Calculated properties

formula & symmetry & method & magnetic moment per atom [μB per atom] \\
\hline
HfMg$_{5}$Na$_{2}$Ru$_{4}$Ta$_{4}$ & P4mm & PBEsol & 0.00 \\
Nb2O5 & C2 & HSE06 & 0.00 \\
I$_{15}$Sb$_{4}$Y & P$\bar{1}$ & r2SCAN+D3 & 0.00 \\
SrNiCu4 & Cmmm & r²SCAN & 0.00 \\
Ru2TaSn & I4/mmm & r²SCAN & 0.00 \\
N$_{6}$Ti$_{3}$W & Ia$\bar{3}$ & r²SCAN & 0.00 \\
AuHgMn & I4mm & r²SCAN & 1.49 \\
InPt$_{2}$Se$_{3}$ & P$\bar{3}$m1 & r²SCAN & 0.00 \\
CrFe$_{2}$Sb$_{2}$Ti & I$\bar{4}$2d & PBEsol & 0.00 \\
Cu$_{12}$GeTe$_{16}$V$_{4}$ & I$\bar{4}$3m & r²SCAN & 0.00 \\
HfO$_{6}$Po$_{2}$ & P4$_{2}$/mnm & r²SCAN & 0.00 \\
Se4O7 & P21 & r²SCAN & 0.00 \\